A neutral yttrium monovacancy (VY) in AlScY₂O₆ (R3̄) (vs. pure elements, 40 atoms/cell) was studied in DFT (r2SCAN), where its formation enthalpy equals 12.96 eV.